1. Rb4PdPtH4 [Cmmm]: DFT-PBEsol hole eff. mass (directional harmonic avg.) 0.552 mₑ, modulus of rigidity (Hill average) 8.58 GPa, isotropic Young's modulus in the Voigt–Reuss–Hill (VRH) scheme 22.01 GPa, Poisson's ratio (Voigt–Reuss–Hill average) 0.283, longitudinal sound velocity v$_{l}$ (polycrystalline) 2.440 km/s
2. CaIrGa3 [I4mm]: DFT-HSE06 computed band gap E$_{g}$ 0.00 eV
3. SeSiZr$_{3}$ [No. 63], under biaxial strain of +1.6% in the (001) plane: DFT-r2SCAN wavenumber of the lowest-lying optical phonon at the Brillouin zone centre (negative if imaginary) 75.21 cm^-1
4. AuCa$_{2}$P$_{2}$Pt [No. 38]: DFT-r2SCAN mean atomic volume 20.4 Å^3/atom